Calculated properties

When thermal ALD of HfSi on Si-terminated HfSi(210) (axes b < c < a) from HfCpCl3, then SiH3Cl (doses: 10 Pa for 2 s then 100 Pa for 10 s, with 5 s purges) is calculated with a mean-field microkinetic model on rev-vdW-DF2 (worse than guessing on published processes) (remark: this model missed its lab check; the model has no sink for the precursor's carbon, so any that stays limits growth; no growth of HfSi, with solid SiC favoured; that may be false, as this functional puts deposition too far uphill), the net per-cycle Hf growth at 100 °C is 0.00 atoms/nm², the net per-cycle Si growth at 100 °C is 0.00 atoms/nm², the net per-cycle Hf growth at 200 °C is 0.00 atoms/nm², the net per-cycle Si growth at 200 °C is 0.00 atoms/nm², the net per-cycle Hf growth at 300 °C is 0.00 atoms/nm² and the net per-cycle Si growth at 300 °C is 0.00 atoms/nm².